{"compound": "B3N2P", "space_group": "I-4m2", "method": "PBEsol on HSE06 bands with spin–orbit coupling", "hole mobility at 300 K averaged over directions in the strained plane [cm² V⁻¹ s⁻¹]": 98.69}
{"compound": "ordered AlP0.5As0.5", "space_group": "P-4m2", "system": "+1.5% biaxial strain in the (001) plane", "method": "PBEsol on HSE06 bands with spin–orbit coupling", "hole mobility at 300 K averaged over directions in the strained plane [cm² V⁻¹ s⁻¹]": 176.3}